First-principles data

An ordered monolayer of the silanetriol C4H12O3Si (O-H* + R-Si(OH)3 → O-Si(OH)2R* + H2O, R = butyl) on Si(111), with one OH on each top Si atom (3.91 × 10¹⁴ molecules/cm², 2 per cell) was studied in optB88-vdW on rev-vdW-DF2 geometries (remark: not checked against measurements; the silanes aren't cross-linked), where its reaction energy per molecule relative to the uncoated surface and gas-phase molecules (negative = favorable) equals -1.37 eV.
An O atom (bonded to 2 In and 1 Ga at 1.91 to 2.05 Å) in a-In-Ga-O (cation ratio In:Ga = 2:1) (melt-quench model no. 5, without defects) was studied in LAK on r2SCAN geometries (remark: such values missed their lab check; a learned potential made the glass), where its oxygen-17 quadrupolar coupling C_Q equals 3.88 MHz.
Within HSE, the P_Ge–Bi_Ge pair in diamond-cubic germanium (at the measured lattice, charge +1, spin 1/2, about Cs symmetry, nucleus: P with 3 Ge at 2.37 to 2.38 Å and 1 Bi at 2.76 Å, part of the defect and with the most spin) (remark: this charge is never the stable one) is found to have a ∫(ρ↑ − ρ↓) dV over the atom's Voronoi cell of 0.240 electrons, a spin-up minus spin-down s occupation in the atom's PAW sphere of 0.025 electrons, a p-orbital spin population in the atom's PAW sphere of 0.125 electrons and a d-orbital spin population in the atom's PAW sphere of 0.002 electrons.
Within r²SCAN, scandium trialuminide (Al3Sc) [Pm-3m, #221] (L1₂ structure, uniaxial deformation normal to (110) with the transverse lattice parameters held fixed) (remark: past the first instability in r2SCAN) is found to have a ΔV/V0 at 24% tensile strain of 24.0 %, a ΔV/V0 at 27% tensile strain of 27.0 %, a ΔV/V0 at 30% tensile strain of 30.0 %, a ΔV/V0 at 33% tensile strain of 33.0 %, a ΔV/V0 at 36% tensile strain of 36.0 % and a ΔV/V0 at 39% tensile strain of 39.0 %.
The point defect Li_Ir in IrAl [Pm-3m, #221] was studied in PBEsol on r2SCAN geometries (remark: not checked against measurements; may not be converged with the cell's size), where its defect formation energy of dissolved Li, chemical potentials fixed by bulk Li and bulk Ir equals 0.49 eV.
Within r2SCAN with semicore states, an O atom (bonded to 3 In at 2.04 to 2.15 Å) (the lower in coupling of 2 such) in a-In-Ga-O (cation ratio In:Ga = 3:1) (melt-quench model no. 6, without defects) (remark: such values missed their lab check; a learned potential made the glass; the sign means little, as η is near 1) is found to have an oxygen-17 quadrupolar coupling C_Q of -4.80 MHz.
Within r²SCAN, In on Zn's site next to N on Se's site in zinc-blende ZnSe [F-43m] (charge 0, C3v symmetry, local vibrational mode: the highest of 2, mainly a stretch of In-N) is found to have a vibrational frequency in the harmonic approximation of 544 1/cm, a vibrational wavenumber in the harmonic approximation using a cell with 64 sites and a single k point of 541 1/cm and a harmonic vibrational frequency with the defect's ¹⁴N replaced by ¹⁵N of 527 1/cm.
In diffusion by exchange with a vacancy in titanium(IV) carbide (TiC) [Fm-3m, #225] (replacing carbon, with a carbon-site vacancy as its partner) was studied in RPBE on r2SCAN geometries (remark: not checked against measurements; activation energies built on it missed their lab check), where its migration barrier in all three dimensions equals 2.85 eV and its maximum saddle-point energy of the dopant-moving jumps, with the lowest dopant–vacancy pair as zero equals 1.69 eV.
Within rev-vdW-DF2, adsorbed Ru(OH) on Al/Ru-terminated RuAl(110) is found to have a net atoms-in-molecules (AIM) charge of the adsorbate of -0.66 e, a work function change upon adsorption at one adsorbate per 1.01 nm² of 0.14 eV and a harmonic ν_max of the adsorbate of 3675 1/cm.
Within r2SCAN on r2SCAN+rVV10 geometries, a Ti atom (in F3Ti; bonded to 3 F, and to 2 O of the surface) of the adsorbed product of the step O-H* + TiF4 → O-TiF3* + HF on surface-hydroxylated anatase TiO2(001) (4.7 OH_t/nm²) (0.78 nm⁻² coverage) (remark: the real surface's full reconstruction is left out; the product may have lower forms) is found to have a net Bader charge of the titanium atom in the ground state of 2.39 e.
An ordered monolayer of the carboxylic acid C19H38O2 (R-COOH → RCOO* + H*, R = octadecyl, H* on a surface anion) on bare hexagonal La2O3(0001) (3.74 molecules per nm², 2 per cell) was studied in rev-vdW-DF2 (remark: this kind of calculation missed its lab check; such changes were mostly too negative; includes a rearrangement of the surface), where its work function shift ΔΦ on coating (vacuum-level step, excluding band bending) equals -0.98 eV.
An In atom (bonded to 6 O; 3.91 Å from the defect) at an O vacancy (charge 0; the missing O was bonded to 1 In, 1 Ga and 1 Zn; nearest metals Ga at 1.7 Å, Zn at 1.9 Å, In at 2.4 Å, Zn at 3.0 Å and Zn at 3.5 Å) in amorphous In-Ga-Zn oxide (In:Ga:Zn = 4:2:3) was studied in LAK on r2SCAN geometries (remark: such values missed their lab check, which had only other elements; a learned potential made the glass; the sign means little, as η is near 1), where its indium-115 quadrupolar coupling C_Q equals 109 MHz.
a Ga dangling bond (backed by three N) near the interface of Al2O3 on Al0.25Ga0.75N(0001) (0.9 Å into the Al0.25Ga0.75N from interface 1, the Ga face, (0001), of Al0.25Ga0.75N against Al2O3, total charge 0, reaction: among the atoms of Ga-F + H2O, a step that breaks Ga-F, O-Al, Al-F and O-H and forms O-H, Al-O and Al-F) was studied in r²SCAN (remark: one path at one site in one model; a more direct path may be much lower; the reactants have a lower arrangement; only H's modes are counted; not checked against measurements), where its ΔE_ZPE‡ (forward, H) equals -0.052 eV, its ZPE correction to the forward barrier (D) equals -0.037 eV, its ZPVE correction to the reverse reaction barrier with H equals -0.022 eV, its ΔE_ZPE,rev (D) equals -0.016 eV, its ΔZPE of reaction for H equals -0.030 eV and its difference in zero-point energy between products and reactants, with deuterium equals -0.021 eV.
Within RPBE-D3//r2SCAN+rVV10, adsorption of SiH2Cl2 on fluorinated wurtzite ZnO(0001) carrying 5.6 bridging F per square nanometre (coverage 0.92 per nm², reacted: split into SiH2FCl (with F from the surface, unbound) and Cl (on Zn), 1 Si-Cl bond opened) (remark: not checked against measurements; the slab has an unscreened polarization field; other products may be lower) is found to have an energy change on reactive adsorption of the gas-phase molecule (negative if exothermic) of -1.56 eV.
The Va_O–Hf_Al pair in theta-aluminum(III) oxide [C2/m, #12] (lowest-energy structure taken separately for each charge) was studied in r²SCAN (remark: the supercell may bias an open shell's anisotropy; not checked against measurements), where its lowest eigenvalue of the elastic dipole tensor in charge state 0 (positive for lattice expansion) equals 5.3 eV, its middle principal value of the elastic dipole tensor Pij at q = 0 (positive = expands the crystal) equals 7.1 eV and its largest principal value of the elastic dipole tensor in charge state 0 (positive for lattice expansion) equals 13.1 eV.
Within transition-state theory on RPBE with r2SCAN+rVV10's prefactor, a single Cu adatom on Al(111) with Pd in a quarter of its top layer (remark: not checked against measurements; a lower route may have been missed; a lower site may have been missed; the adatom is metastable, as it's lower once it enters or rearranges the surface; the adatom is partly embedded, or the surface buckles under it; probably depends on the cell's size; the added element's arrangement is assumed; the prefactor is assumed, and may be tenfold off) is found to have an atomic exchange rate per path, adatom with surface atom, at 25 °C of 1.2e+09 s⁻¹, an atomic exchange rate per path, adatom with surface atom, at 100 °C of 6.4e+09 s⁻¹, an atomic exchange rate per path, adatom with surface atom, at 250 °C of 4.2e+10 s⁻¹ and an atomic exchange rate per path, adatom with surface atom, at 400 °C of 1.2e+11 s⁻¹.
Within rev-vdW-DF2, atomic H adsorbed on Al-terminated Al3Ta(110) precovered with 15.8 Ta per nm² (1.4 nm² cell) is found to have a minimum adsorbate–surface H–Ta distance of 1.97 Å.
Within r2SCAN on r2SCAN+rVV10 geometries, a C atom (in C13H17HfO; bonded to 3 H and O) of reacted Hf(MeCp)2Me(OMe) (split into C13H17HfO (on O) and CH3 (on Ru)) on Ru(0001), with a quarter layer of O in hcp hollows (2×2) (coverage 0.57 per nm²) (remark: other products may be lower) is found to have a net Bader charge of the carbon atom in the ground state of 0.55 e, a Bader charge of C with the core hole (hole charge included) of -0.55 e and a Bader electrons gained by the adsorbate upon core-hole creation (overestimates the charge transfer) of 0.34.
Within LAK on r2SCAN geometries, a Ga atom (bonded to 4 O; 2.49 Å from the defect) at interstitial H (charge +1; as a hydroxyl; nearest metals Ga at 2.3 Å, Ga at 2.5 Å, Ga at 2.5 Å, Ga at 2.7 Å and Zn at 2.8 Å) in amorphous Ga-Zn oxide (Ga:Zn = 2:1) (remark: such values missed their lab check; a learned potential made the glass; includes a lasting rearrangement of the glass) is found to have a NQCC C_Q for Ga-71 of 6.6 MHz.
wurtzite AlN with Sr on 8.33% of the cation sites and Hf on 8.33% of the cation sites (stress-free, one quasi-random Al40Sr4Hf4N48 cell, uniform polarization reversal through the layered hexagonal structure) was studied in r2SCAN+rVV10 (remark: not checked against measurements), where its barrier height for polarization switching equals 262.5 meV per formula unit, its energy of the switched state relative to the initial state, with the dopant sites unchanged equals 25.5 meV per formula unit and its half the switched polarization along c equals 123.4 μC/cm2.
2H-WS2 (P63/mmc) substitutionally doped with fluorine to 3.7×10²⁰ cm⁻³ (1% of the sulfur sites) (bulk layered crystal, periodic array of neutral dopants, at the undoped r2SCAN+rVV10 lattice, site symmetry m) was studied in r2SCAN+rVV10 (remark: not checked against measurements; another form is close in energy, and other methods may prefer it), where its mean bond distance between the fluorine atom and its first neighbours equals 2.342 Å, its minimum nearest-neighbor bond length d_min of F equals 2.162 Å, its largest distance from F to a nearest neighbor equals 2.702 Å, its F off-center displacement equals 0.38 Å, its total moment μ_tot per dopant equals 1 μ_B and its mean undoped-host bond length at the substitution site equals 2.409 Å.
An O atom (neighbours Zn at 1.89 Å (which has 4 O), In at 2.06 Å (4 O), In at 2.30 Å (6 O), Zn at 2.43 Å (5 O)) in a-In-Zn-O (cation ratio In:Zn = 1:3) (melt-quench model no. 7, without defects) was studied in HSE06 ΔSCF on r2SCAN geometries (remark: not checked against measurements; a learned potential made the glass), where its ΔBE(O 1s) relative to the O mean in the defect-free film equals -0.09 eV.
Within rev-vdW-DF2, the elementary step SiH2I2* → SiH2I* + I* over Co/Si-terminated CoSi(100) with 20.5 Co adatoms per nm² (slab area 1.17 × 10⁻¹⁴ cm² per cell) (remark: this method missed its lab check on clean surfaces' barriers; it binds differently on the clean surface; further bonds break past the saddle) is found to have a ΔEa,app (covered − clean), with gas-phase reference states of 1.00 eV.
Within r²SCAN, SiGe (F-43m) with V replacing 1.56% of the Si atoms (3.7×10²⁰ cm⁻³) (ordered alloy phase, periodic dopants in the neutral charge state, undoped r2SCAN lattice vectors, spin-orbit effects omitted) (remark: not checked against measurements) is found to have a height of the valence-band maximum (VBM) above the Fermi energy of 0.146 eV and a Fermi level position below the conduction band minimum of 0.973 eV.
An O atom (bonded to 2 In and 2 Zn; 2.55 Å from the defect) (the higher in coupling of 2 such) at an O vacancy with one H 3.0 Å away (charge -1; as H on metal; the missing O was bonded to 1 Ga and 2 Zn; the metals nearest to the vacant site are Ga at 1.6 Å, Zn at 1.7 Å, Zn at 2.0 Å, Zn at 3.0 Å and Zn at 3.2 Å) in amorphous phase of In-Ga-Zn-O with 5:1:3 cation stoichiometry was studied in LAK on r2SCAN geometries (remark: such values missed their lab check; a learned potential made the glass; it may ionize in a larger cell; metals trap two of the electrons, and in HSE06 such forms are almost never as stable as charge +1), where its oxygen-17 quadrupolar coupling C_Q equals 2.43 MHz.
SiClI3* → SiClI2* + I* on Co/Si-terminated CoSi2(110) was studied in harmonic transition-state theory on RPBE//rev-vdW-DF2 (remark: the reactant is unbound in this method, so this means little), where its log10 k_fwd (s⁻¹) at 200 °C equals 11.5, its log10 k_fwd (s⁻¹) at 300 °C equals 11.8 and its log10 k_fwd (s⁻¹) at 400 °C equals 12.0.
Within HSE06 ΔSCF on r2SCAN+rVV10 geometries, a Cl atom (in Cl3HOV; bonded to V; accepting 2 H bonds from O) of the adsorbed product of the step O-H* + VOCl3 → O-VCl3(OH)* on α-cristobalite SiO2(101) with 4.9 single silanols per nm² (coverage 0.61 per nm²) (remark: its lab check passed, but had no case like this; the product may have lower forms) is found to have a BE(Cl 2p3/2) relative to E_vac of the surface prior to adsorption (single-line experimental calibration) of 203.88 eV.
Within DD-r2SCAN, F on C's site in 3C-SiC [F-43m] (net spin 1 μB at charge +2 and 0 μB at charge +1) (remark: such values missed their lab check) is found to have a vertical photoluminescence energy for electron capture at charge +2 of 0.72 eV, a vertical optical ionization energy, electron to the conduction band, initial charge state +1 of 2.29 eV, a vertical transition energy for radiative hole capture, initial charge state +1 of 0.31 eV and a vertical hole photoionization energy of the defect in charge state +2 of 1.88 eV.
An O atom (bonded to 2 In, 1 Ga and 1 Zn; 3.76 Å from the defect) at interstitial H (charge +1; as a hydroxyl; nearest metals In at 2.4 Å, Zn at 2.6 Å, In at 2.6 Å, In at 2.9 Å and Ga at 3.0 Å) in amorphous phase of In-Ga-Zn-O with 3:1:1 cation stoichiometry was studied in r²SCAN (remark: not checked against measurements; a learned potential made the glass; without the cell's charged background, about 0.2 eV higher per unit of positive charge; with the core hole its sign may differ), where its O 1s binding energy shift without final-state effects, relative to the O average in the defect-free film equals -0.11 eV and its initial-state ΔBE(O 1s) vs. the same atom without the defect equals 0.04 eV.
An O atom (neighbours Ga at 1.95 Å (which has 5 O), In at 2.09 Å (4 O), In at 2.32 Å (5 O), In at 2.39 Å (6 O); 2.66 Å from the defect) at an O vacancy holding one H (charge +1; as H on metal; the missing O was bonded to 2 In and 2 Ga; nearest metals Ga at 1.9 Å, Ga at 2.2 Å, In at 2.4 Å, In at 2.4 Å and Zn at 3.5 Å) in amorphous phase of In-Ga-Zn-O with 2:3:1 cation stoichiometry was studied in HSE06 on r2SCAN geometries (remark: such values missed their lab check; a learned potential made the glass), where its oxygen-17 quadrupolar coupling C_Q equals -1.73 MHz and its EFG tensor asymmetry equals 0.64.
Within r2SCAN+rVV10 on r2SCAN geometries, an extra Rh atom in organosilicate glass (SiCOH) with one methyl group to three Si (Fermi level at mid-gap) (remark: not checked against measurements; the glass is a bond-switching model) is found to have an energetically favoured charge state of 0.00 e.
Within ωB97X-D3(BJ), the gas-phase reaction Hf(CH3O)3Cp + Si(NH2)4 → Hf(NHSi(NH2)3)(CH3O)2Cp + CH3OH (second reactant: a molecular model of an amino group; surface modeled: silicon nitride) (remark: the new group bends back onto the metal, which a surface may not allow) is found to have an entropy of reaction at 298 K and 1 bar of -38.7 J/(mol K).